Computed values

[mBEEF] LiSnGaF6 [P312]: calculated E_gap = 4.5 eV